Computed values

At the DFT-r2SCAN level, PdPt$_{14}$Ge (Cmmm, orthorhombic) shows an interband imaginary permittivity ε″ at 0.5 eV of 128, an interband imaginary permittivity ε″ at 0.75 eV of 70, an interband imaginary permittivity ε″ at 1 eV of 42, an interband imaginary permittivity ε″ at 1.25 eV of 30, an interband imaginary permittivity ε″ at 1.5 eV of 25 and an interband imaginary permittivity ε″ at 2 eV of 18. At the DFT-r2SCAN level, BaPd$_{8}$As$_{4}$ (I4/m, tetragonal) shows an interband imaginary permittivity ε″ at 3 eV of 8.5 and an interband imaginary permittivity ε″ at 5 eV of 5.0. At the DFT-r2SCAN level, Ni2TiSn (P63/mmc) shows an interband imaginary permittivity ε″ at 0.5 eV of 21, an interband imaginary permittivity ε″ at 0.75 eV of 28, an interband imaginary permittivity ε″ at 1 eV of 36, an interband imaginary permittivity ε″ at 1.25 eV of 17, an interband imaginary permittivity ε″ at 1.5 eV of 17 and an interband imaginary permittivity ε″ at 2 eV of 28. According to DFT-r2SCAN, NiIrSi (Pnma, orthorhombic) has an interband imaginary permittivity ε″ at 3 eV of 14 and an interband imaginary permittivity ε″ at 5 eV of 8.5.